Relaxed structures from a DFT study of a free-standing (010) film of 8 cation layers cut from polar orthorhombic (Pca21) Hf0.5Zr0.5O2; polar axis c, Hf and Zr in alternate planes, with 2 H2O taken up on each face per 27 Å² cell

They can include metastable forms, forms that only their symmetry keeps from distorting, and reference structures, such as a clean host or a free molecule. Many lattices were held, and may come from another functional. Learned potentials proposed many of the starting structures, and made any amorphous part.

A film (8 H, 8 Hf, 36 O and 8 Zr atoms), relaxed in r2SCAN+rVV10:
60
Lattice="5.0614 0 0 -0.0189 5.2481 0 0 0 35.5" pbc="T T F"
H 4.848 3.653 6.989
H 2.276 4.238 6.996
H 1.633 2.148 7.243
O 3.975 3.279 7.218
H 4.172 0.418 7.278
O 1.417 4.615 7.253
O 4.315 0.628 8.206
O 1.768 1.995 8.183
Zr 3.729 2.503 9.042
Hf 1.196 0.164 9.068
O 5.029 3.881 9.991
O 2.482 4.032 9.986
O 2.466 1.298 10.427
O 5.013 1.369 10.422
Hf 1.235 2.809 11.363
Zr 3.754 5.107 11.372
O 3.1 3.29 12.316
O 0.577 4.569 12.345
O 3.113 0.668 13.111
O 0.591 1.943 13.084
Hf 1.255 0.188 14.069
Zr 3.778 2.475 14.056
O -0.014 3.876 15.028
O 2.498 4.032 15.028
O 5.056 1.25 15.435
O 2.507 1.41 15.437
Hf 1.242 2.811 16.396
Zr 3.766 5.099 16.409
O 3.079 3.304 17.371
O 0.557 4.55 17.4
O 3.089 0.68 18.129
O 0.566 1.926 18.101
Hf 1.251 0.187 19.104
Zr 3.776 2.475 19.092
O 5.047 3.874 20.065
O 2.498 4.035 20.063
O -0.004 1.252 20.472
O 2.508 1.408 20.472
Hf 1.246 2.813 21.431
Zr 3.769 5.099 21.444
O 3.104 3.293 22.389
O 0.582 4.567 22.416
O 3.11 0.667 23.184
O 0.587 1.946 23.155
Hf 1.244 0.186 24.137
Zr 3.764 2.484 24.129
O 2.456 3.923 25.073
O 5.004 3.995 25.078
O 5.039 1.259 25.509
O 2.491 1.409 25.514
Hf 1.187 2.79 26.431
Zr 3.72 5.128 26.458
O 4.305 3.254 27.294
O 1.758 4.621 27.317
O 1.427 1.993 28.247
H 4.163 3.043 28.222
O 3.985 0.656 28.282
H 1.623 4.775 28.257
H 4.858 1.031 28.511
H 2.286 1.616 28.504

A film (8 H, 8 Hf, 36 O and 8 Zr atoms), relaxed in r2SCAN+rVV10:
60
Lattice="5.0614 0 0 -0.0189 5.2481 0 0 0 35.6" pbc="T T F"
H 3.203 3.717 6.992
H 0.733 4.175 6.988
O 4.013 3.27 7.305
O 1.515 4.629 7.345
H 4.104 0.38 7.397
H 1.575 2.148 7.357
O 4.295 0.622 8.308
O 1.738 1.996 8.291
Zr 3.724 2.499 9.135
Hf 1.194 0.156 9.164
O 5.035 3.873 10.088
O 2.488 4.03 10.086
O 2.477 1.302 10.516
O 5.024 1.355 10.514
Hf 1.24 2.802 11.459
Zr 3.76 5.103 11.467
O 3.102 3.287 12.415
O 0.579 4.562 12.442
O 3.113 0.665 13.205
O 0.592 1.935 13.178
Hf 1.258 0.183 14.164
Zr 3.781 2.47 14.153
O -0.01 3.87 15.126
O 2.502 4.027 15.126
O -0.002 1.244 15.532
O 2.511 1.405 15.533
Hf 1.246 2.805 16.494
Zr 3.77 5.094 16.505
O 3.083 3.299 17.47
O 0.56 4.545 17.497
O 3.092 0.675 18.226
O 0.569 1.921 18.199
Hf 1.255 0.181 19.202
Zr 3.779 2.47 19.191
O -0.012 3.868 20.164
O 2.501 4.029 20.163
O -0.001 1.246 20.57
O 2.511 1.403 20.571
Hf 1.248 2.807 21.532
Zr 3.771 5.093 21.543
O 3.104 3.287 22.49
O 0.583 4.56 22.516
O 3.11 0.661 23.283
O 0.588 1.938 23.255
Hf 1.246 0.178 24.237
Zr 3.765 2.477 24.23
O 2.458 3.916 25.175
O 5.006 3.987 25.178
O 5.041 1.251 25.609
O 2.493 1.401 25.615
Hf 1.189 2.781 26.533
Zr 3.722 5.119 26.558
O 4.307 3.246 27.396
O 1.761 4.612 27.419
O 1.429 1.985 28.349
H 4.162 3.03 28.322
O 3.987 0.649 28.382
H 1.627 4.762 28.359
H 4.861 1.022 28.612
H 2.288 1.605 28.605
